Calculated properties

Formula  Symmetry  Functional  Heat of formation [eV/atom]
NaCePo2  R-3m  r²SCAN+rVV10  -1.3
orthorhombic Ag1 Cu2 Ga2  Cmmm  r²SCAN  0.0